DFT results

formula, space group, case, method, remark, result
tetragonal Fe5Co4Pt, P4/mmm, -, DFT (r2SCAN), -, N(E) within ~0.2 eV of EF 0.416 states/eV per atom; electron spin polarization in an energy window around EF -40.52 %; maximum local spin moment 3.140 Bohr magnetons
hexagonal RuAl, P-6m2, -, DFT (PBEsol), -, N(E) within ~0.2 eV of EF 0.535 states/eV per atom; ⟨vF⟩ 6.124 10⁵ m/s
orthorhombic WTiO4, Cmmm, -, DFT (r2SCAN), -, N(E) within ~0.2 eV of EF 0.615 states/eV per atom
Ti2CuAl, Pmmm, +1.5% shear strain between [001] and [100], DFT (PBE), -, N(E) within ~0.2 eV of EF 1.014 states/eV per atom; E_strained − E_unstrained 0.459 meV per atom; shear stress component 0.632 GPa
rhombohedral HfTa2Nb2C5, R-3m, -4.5% (0001) biaxial strain, DFT (PBEsol), -, N(E) within ~0.2 eV of EF 0.310 states/eV per atom
hexagonal TaWTe4, P-6m2, -, DFT (LDA), -, N(E) within ~0.2 eV of EF 0.527 states/eV per atom
monoclinic Co2InSb, C2/m, -1.5% (100) biaxial strain, DFT (PBEsol), -, N(E) within ~0.2 eV of EF 0.783 states/eV per atom; E_strained − E_unstrained 5.700 meV per atom; direction-averaged in-plane stress σip (positive for tension) -3.774 GPa
orthorhombic ZrSi2C2Sn, Imm2, in the unit cell of GeSi2C2Sn, DFT (PBE), -, N(E) within ~0.2 eV of EF 0.585 states/eV per atom
trigonal TaNbCN, P3m1, +1.2% (0001) biaxial strain, PW91, -, N(E) within ~0.2 eV of EF 0.651 states/eV per atom
monoclinic TiPtNi2Si4, Pm, -, DFT (r2SCAN), -, N(E) within ~0.2 eV of EF 0.301 states/eV per atom
MgGaCH, P4/mmm, -, DFT (PBE), -, N(E) within ~0.2 eV of EF 0.120 states/eV per atom
rocksalt HfN, -, -, PBEsol+SOC, -, N(E) within ~0.2 eV of EF 0.295 states/eV per atom; ⟨vF⟩ 10.83 10⁵ m/s
cubic PtPdSi, F-43m, -, DFT (r2SCAN), -, N(E) within ~0.2 eV of EF 0.441 states/eV per atom; ⟨vF⟩ 6.802 10⁵ m/s
hexagonal HfNbN2, P-6m2, in the unit cell of HfZrN2, DFT (PBEsol), -, N(E) within ~0.2 eV of EF 0.471 states/eV per atom
tetragonal ordered GaSb0.5P0.5As, I-4m2, in the unit cell of Ga2AlPAs2, WC, -, N(E) within ~0.2 eV of EF 0.436 states/eV per atom
tetragonal CdPbSe2, P4mm, under 2 GPa, rev-vdW-DF2, -, N(E) within ~0.2 eV of EF 0.202 states/eV per atom; ⟨vF⟩ 4.104 10⁵ m/s
cubic KLaHfRuO6, F-43m, -, vdW-DF-cx, -, N(E) within ~0.2 eV of EF 0.315 states/eV per atom; electron spin polarization in an energy window around EF -53.79 %; maximum local spin moment 1.218 Bohr magnetons
tetragonal Sr2TiRuO6, I4/m, "+2.4% (001) biaxial strain, out-of-plane dimension fixed", DFT (PBE), -, N(E) within ~0.2 eV of EF 0.242 states/eV per atom; electron spin polarization in an energy window around EF -90.05 %; maximum local spin moment 1.077 Bohr magnetons; E_strained − E_unstrained 15.58 meV per atom; direction-averaged in-plane stress σip (positive for tension) 8.301 GPa
Rb2CuInF6, Fm-3m, -, DFT (PBEsol), -, N(E) within ~0.2 eV of EF 0.443 states/eV per atom
hexagonal Co2AlCu, P-6m2, -, DFT (LDA), -, N(E) within ~0.2 eV of EF 1.315 states/eV per atom; ⟨vF⟩ 2.027 10⁵ m/s; electron spin polarization in an energy window around EF -36.39 %; maximum local spin moment 0.763 Bohr magnetons
orthorhombic Nb2W3, Fmmm, +3% (001) biaxial strain, DFT (PBEsol), -, N(E) within ~0.2 eV of EF 0.551 states/eV per atom; E_strained − E_unstrained 31.50 meV per atom; direction-averaged in-plane stress σip (positive for tension) 10.12 GPa
hexagonal PdNi, P-6m2, -0.75% (10-10) biaxial strain, DFT (PBE), -, N(E) within ~0.2 eV of EF 1.981 states/eV per atom; ⟨vF⟩ 1.967 10⁵ m/s; electron spin polarization in an energy window around EF -83.43 %; maximum local spin moment 0.887 Bohr magnetons; E_strained − E_unstrained 1.093 meV per atom; direction-averaged in-plane stress σip (positive for tension) -1.861 GPa
rhombohedral ordered InSb0.8As0.2, R3m, -, vdW-DF-cx, doubtful, N(E) within ~0.2 eV of EF 0.035 states/eV per atom
cubic ordered Mg0.5Zn0.5, Pm-3m, under 5 GPa, DFT (PBEsol), -, N(E) within ~0.2 eV of EF 0.300 states/eV per atom; ⟨vF⟩ 12.71 10⁵ m/s